Q: What does r2SCAN with spin–orbit coupling give for Ag2CuAsSe4 in I-4 (remark: The undoped crystal's own electrons and holes change the coefficient by 10 μV/K or more up to 10¹⁹ per cm³ at 300 K, up to 10²⁰ at 600 K and up to 10²⁰ at 900 K, and the second set's often at heavier doping and lower temperature too. Those values, of which some even have their sign reversed, hang on the gap, and on giving electrons and holes the same relaxation time. r2SCAN can close a real gap. HSE06 gives these bands a gap of 0.41 eV)?
A: The undoped Seebeck coefficient with scattering by density of states (300 K) is -61 μV/K, the undoped Seebeck coefficient with scattering by density of states (600 K) is -31 μV/K and the undoped Seebeck coefficient with scattering by density of states (900 K) is -22 μV/K.

Q: What does r2SCAN give for Nd3CuGeS7 in P63?
A: The largest Pockels coefficient is 0.94 pm/V, the largest n3r is 16.7 pm/V and the largest n3r over the permittivity along the field is 1.00 pm/V.

Task: estimate the PBEsol+U result for Ca3ReO6 in P21/c.
Answer: static dielectric constant 24.4

Q: What does r2SCAN with spin–orbit coupling give for holes in GaTeCl in Pnnm?
A: The highest power factor over relaxation time (with a coefficient of at least 100 microvolt per K, 600 K) is 11 ×10¹⁰ W/(m K² s).

Task: estimate the r2SCAN result for YOS in Cmce.
Answer: rms displacement along one axis at 0 K (Y) 0.036 Å, rms displacement along one axis at 0 K (O) 0.054 Å and rms displacement along one axis at 0 K (S) 0.053 Å

Task: estimate the r2SCAN+rVV10 result for SnTe2 in P-3m1.
Answer: volume 32.2 Å³/atom

Q: What does r2SCAN give for Cs2Cd(SeO3)2 in R-3m (temp. 300 K)?
A: The frequency below which heat is carried (50%) is 36 cm-1 and the frequency below which heat is carried (90%) is 179 cm-1.

Task: estimate the r2SCAN+rVV10 result for CaIn2SnTe4 in P2/m (temp. 300 K) (remark: metallic, and in good metals electrons carry most of the heat; the lattice part leaves out scattering by electrons, so may be too high).
Answer: lattice thermal conductivity 1.4 W/(m K), isotopically pure lattice thermal conductivity 1.4 W/(m K), lattice thermal conductivity in 100 nm grains 1.3 W/(m K), lattice thermal diffusivity 1.1 mm²/s, isochoric heat capacity 1.31 MJ/(m³ K) and heat capacity weighted anharmonic linewidth percent of frequency 4.1

Task: estimate the r2SCAN+rVV10 result for PtCr2O8 in C2/m (temp. 300 K).
Answer: median free path (heat carriers) 17 nm, median speed (heat carriers) 2.6 km/s and median lifetime (heat carriers) 5.9 ps

Q: What does HSE06 with spin–orbit coupling give for electron carriers in Cd4Te3Se in R3m?
A: The Seebeck coefficient at 900 K (doping 1e+18 per cm³) is -364 μV/K, the Seebeck coefficient at 900 K (doping 1e+19 per cm³) is -183 μV/K and the Seebeck coefficient at 900 K (doping 1e+20 per cm³) is -64 μV/K.

Task: estimate the r2SCAN result for Ga5P3Se2S in Pmm2 (temp. 600 K).
Answer: median speed (heat carriers along the worst direction) 1.7 km/s and median lifetime (heat carriers along the worst direction) 31 ps

Q: What does r2SCAN+rVV10 give for HgCd2Te2Se in Cmc21?
A: The nearest neighbours (Cd–Se) is 2.64 Å, the nearest neighbours (Hg–Se) is 2.67 Å and the nearest neighbours (Hg–Te) is 2.81 Å.